DFT results

SG4 predicts that Ti substituting for Hf (site 1 of 3) in Hf5RuZn4 (space group P4/mmm) (1 in 20) has a calculated gap between filled and empty levels of 0.000 eV.
DFT-HSE06 predicts that In at the Zn position (In_{Zn}) (site 1 of 2) in MgCdZn2Se4 (space group P3m1, No. 156) (1 in 8) has a calculated gap between filled and empty levels of 0.000 eV.
DFT-HSE06 gives Pt substituting for Ti in TiRuO3 (space group P21/m) (1 in 8) a calculated gap between filled and empty levels of 1.273 eV, a net spin moment of the cell of 2 μB and a largest spin moment on one atom of 0.782 μB.
HSE12s gives a neutral vacant Li site (Va_{Li}) (12-fold site) in Li7AuN2 (space group Cmmm, No. 65) (40-atom cell) a calculated gap between filled and empty levels of 0.077 eV, a net spin moment of the cell of 1.001 μB and a largest spin moment on one atom of 0.430 μB.
DFT-PBEsol gives C at the Ga position (C_{Ga}) in Ga2S2Te (space group I4_1md, No. 109) (1 in 16) a calculated gap between filled and empty levels of 0.202 eV.
DFT-PBEsol gives Cr substituting for Mn in CsLiMnTe2 (space group I-4m2) (1 in 5) (remark: not the ground state) a calculated gap between filled and empty levels of 0.000 eV and a calculated widest gap near the Fermi level of 0.330 eV.
DFT-PBEsol predicts that Rh at the Zn position (Rh_{Zn}) (site 2 of 3) in 6H-ZnS (space group P6_3mc, No. 186) (1 in 18) has a calculated gap between filled and empty levels of 0.174 eV.